Simulation summary

With transition-state theory on RPBE//r2SCAN+rVV10, we obtain for the reaction H2(g) + Cl* → H* + HCl(g) (exchange with a surface group; the two bonds swap partners) at a surface Si atom on Cl-terminated Si(001)-(2×1) under −1.5% in-plane strain (periodic surface cell, 2.29 nm²) (remark: not checked against measurements) a lg(r/s⁻¹) per free surface site, gas → TS, 1 Torr, 400 °C of -14.0, a lg(r/s⁻¹) per free surface site, gas → TS, 1 Torr, 600 °C of -9.8, a lg(r/s⁻¹) per free surface site, gas → TS, 1 Torr, 800 °C of -7.2 and a lg(r/s⁻¹) per free surface site, gas → TS, 1 Torr, 1000 °C of -5.3. Calculations on the reaction O-SiH(NMe2)2* + H → O-SiH(NMe2)(NMeCH2)* + H2 (hydrogen abstraction by a radical; following O-H* + SiH(NMe2)3 → O-SiH(NMe2)2* + HNMe2; the grafted Si is bonded to one O of the surface) on hydroxylated α-cristobalite SiO₂(101) with 4.9 single silanols per nm² (periodic surface cell, 1.63 nm²) with transition-state theory on ωB97M-V//r2SCAN+rVV10 (remark: not checked against measurements) yield a lg(r/s⁻¹) per free surface site, gas → TS, 1 Torr, 100 °C of 2.1, a lg(r/s⁻¹) per free surface site, gas → TS, 1 Torr, 200 °C of 2.8, a lg(r/s⁻¹) per free surface site, gas → TS, 1 Torr, 300 °C of 3.2 and a lg(r/s⁻¹) per free surface site, gas → TS, 1 Torr, 400 °C of 3.6.